Computed values

DFT (PBE) predicts that silver antimony selenide (space group P4/mmm, #123) (remark: doubtful) has a mean Fermi velocity of 3.933 10⁵ m/s.